W Σ5(310) grain boundary with S at interstitial site 1 by PET-MAD (a learned potential) => segregation energy per defect -3.13 eV, boundary energy -1.00 J/m², excess volume 0.746 Å
Σ9(221) GB in copper with interstitial S at site 3 in a 2-fold supercell by PET-MAD (a learned potential) => segregation energy per defect -0.485 eV, excess volume 0.633 Å
Ru (11-23) GB + 2 S (interstitial, sites 2 and 3) by PET-MAD (a learned potential) => segregation energy per defect -1.68 eV, boundary energy -0.327 J/m², excess volume 1.02 Å
Cu Σ5(210) grain boundary with C at interstitial site 2 by DFT (r2SCAN) => segregation energy per defect -0.928 eV, boundary energy -0.0338 J/m², excess volume 0.698 Å, specific resistance 0.975 fΩ m²
a Σ3(111) grain boundary in Mo with its tight atom taken out, in a 2-fold cell by PET-MAD (a learned potential) => segregation energy per defect -1.40 eV, boundary energy 2.38 J/m², excess volume 0.228 Å
Σ5(310) boundary in Ir with Si segregated interstitially at both position 1 and position 2 by PET-MAD (a learned potential) => segregation energy per defect -1.15 eV, excess volume 1.12 Å
Mo Σ13(320) GB with interstitial S at site 1, substitutional S at the large-volume site and a vacancy at the small-volume site by PET-MAD (a learned potential) => segregation energy per defect -1.76 eV, boundary energy 0.507 J/m², excess volume 0.923 Å
a (10-13) grain boundary in Ru with O in hole 1 and S for its tight atom by PET-MAD (a learned potential) => segregation energy per defect -0.705 eV, boundary energy -0.391 J/m², excess volume 0.988 Å